DFT results

AlPtSi [#62] by r2SCAN, for the best-conducting or the mean polarisation → first plasmon energy Ep (best-conducting or mean polarisation) 20.15 eV
ZnCu2Zr [#225] by r2SCAN+rVV10, for the best-conducting or the mean polarisation (remark: above a zero of ε1 at 2.15 eV that is too damped to count) → first plasmon energy Ep (best-conducting or mean polarisation) 14.78 eV
Y2C2I [#12] by r2SCAN+rVV10, for the best-conducting or the mean polarisation → first plasmon energy Ep (best-conducting or mean polarisation) 16.00 eV
CdMg2 [#141] by r2SCAN, for the best-conducting or the mean polarisation → first plasmon energy Ep (best-conducting or mean polarisation) 10.08 eV
Al2Sc [#194] by r2SCAN, for the best-conducting or the mean polarisation → first plasmon energy Ep (best-conducting or mean polarisation) 15.17 eV
rutile OsO2 by r2SCAN, for the best-conducting or the mean polarisation → first plasmon energy Ep (best-conducting or mean polarisation) 2.63 eV
Al3MgSr2 [#194] by r2SCAN, for the best-conducting or the mean polarisation → first plasmon energy Ep (best-conducting or mean polarisation) 11.76 eV
ZnAu2Cs [#166] by r2SCAN, for the best-conducting or the mean polarisation → first plasmon energy Ep (best-conducting or mean polarisation) 6.38 eV
BaNi2Si2 [I4/mmm] by r2SCAN, for the best-conducting or the mean polarisation (remark: above a zero of ε1 at 1.24 eV that is too damped to count) → first plasmon energy Ep (best-conducting or mean polarisation) 12.16 eV
1T-TiTe2 [#164] by r2SCAN+rVV10, for the best-conducting or the mean polarisation → first plasmon energy Ep (best-conducting or mean polarisation) 17.73 eV
In3Li2 [#129] by r2SCAN, for the best-conducting or the mean polarisation → first plasmon energy Ep (best-conducting or mean polarisation) 11.46 eV
Hf2MgN3 [#164], wavelength: 633, thickness: 10 by PBEsol, for the best-conducting or the mean polarisation → first plasmon energy Ep (best-conducting or mean polarisation) 1.54 eV, interband onset energy (interband ε₂ = 1, best-conducting or average polarisation) 1.53 eV
HgLi9 [#123] by r2SCAN, for the best-conducting or the mean polarisation → first plasmon energy Ep (best-conducting or mean polarisation) 7.28 eV
Pt4Ge [#65], wavelength: 800, thickness: 10 by PBEsol, for the best-conducting or the mean polarisation (remark: above a zero of ε1 at 5.40 eV that is too damped to count) → first plasmon energy Ep (best-conducting or mean polarisation) 23.09 eV
Hf5Te4 [#87] by r2SCAN, for the best-conducting or the mean polarisation (remark: above a zero of ε1 at 2.02 eV that is too damped to count) → first plasmon energy Ep (best-conducting or mean polarisation) 18.92 eV
BiHgLi5 [#160], wavelength: 555, thickness: 10 by r2SCAN, for the best-conducting or the mean polarisation (remark: above a zero of ε1 at 2.05 eV that is too damped to count) → first plasmon energy Ep (best-conducting or mean polarisation) 11.39 eV
OsAgO2Cl2 [#38] by r2SCAN, for the best-conducting or the mean polarisation → first plasmon energy Ep (best-conducting or mean polarisation) 2.54 eV
PbHgMg [#216] by r2SCAN, for the best-conducting or the mean polarisation (remark: above a zero of ε1 at 0.96 eV that is too damped to count) → first plasmon energy Ep (best-conducting or mean polarisation) 9.56 eV
In2Ba [#74] by r2SCAN, for the best-conducting or the mean polarisation → first plasmon energy Ep (best-conducting or mean polarisation) 10.32 eV
Na3Hg5Sb [P63/mcm] by r2SCAN, for the best-conducting or the mean polarisation (remark: above a zero of ε1 at 1.07 eV that is too damped to count) → first plasmon energy Ep (best-conducting or mean polarisation) 9.17 eV
BiSbTe [P4/nmm] by r2SCAN+rVV10, for the best-conducting or the mean polarisation (remark: above a zero of ε1 at 0.53 eV that is too damped to count) → first plasmon energy Ep (best-conducting or mean polarisation) 15.97 eV
InAuMg [#216], wavelength: 633, thickness: 10 by PBE, for the best-conducting or the mean polarisation → first plasmon energy Ep (best-conducting or mean polarisation) 7.90 eV
AuPtNa4 [#97], wavelength: 633, thickness: 10 by PBEsol, for the best-conducting or the mean polarisation → first plasmon energy Ep (best-conducting or mean polarisation) 7.30 eV
Sn2Nb [#70] by r2SCAN+rVV10, for the best-conducting or the mean polarisation → first plasmon energy Ep (best-conducting or mean polarisation) 16.51 eV